With B3LYP-D4/C-PCM with 12 explicit outer waters, we obtain for aqueous [Au(NH3)3(OH)]²⁺ (square planar, singlet) an average Au–N distance for coordinated ammonia of 2.051 Å, a mean bond length ⟨Au–OH⟩ of 1.987 Å, a number of hydrogen bonds donated to outer-sphere water molecules of 7 and a total number of HBs accepted from the outer solvating waters of 1.
Calculations on [Au(NH3)2]⁺(aq) (singlet with a linear ligand arrangement) with B3LYP-D4/C-PCM with 12 explicit outer waters yield an average Au–N distance for coordinated ammonia of 2.060 Å, a number of hydrogen bonds donated to outer-sphere water molecules of 4 and a total number of HBs accepted from the outer solvating waters of 0.00.
Calculations on [Au(NH3)(H2O)]⁺(aq) (singlet with a linear ligand arrangement) with B3LYP-D4/C-PCM with 12 explicit outer waters yield an average Au–N distance for coordinated ammonia of 2.037 Å, an average Au–Ow bond distance of 2.067 Å, a number of hydrogen bonds donated to outer-sphere water molecules of 4 and a total number of HBs accepted from the outer solvating waters of 1.